DFT results

additional aluminum atom in the amorphous GeO$_2$ matrix, q = +1, midgap Fermi level, mean over the most stable site in each supercell / HSE06 on r2SCAN geometries (remark: not checked against measurements; a learned potential made the glass) / solution energy relative to a free Al atom -7.77 eV
OH-covered Cu$_2$O(100) (5.6 bridging OH per nm²), a model for native Cu oxide, reaction C4H10O3P* + H2 → BuPO3H2 + H* at a full inhibitor layer of butylphosphonic acid (bound by BuPO3H2 + OH* → PC4H10O3* + H2O; 5.6 per nm²), supercell area 1.43 nm², p$_{gas}$ = 10 Pa / transition-state theory on r2SCAN+rVV10 (remark: this method missed its lab check on layers' densities and losses; a higher saddle may lie on the way; a lower path may exist) / log10 of the reverse rate constant in s⁻¹ at 250 °C 5.0 / log10 of the reactive sticking probability at 250 °C -16.8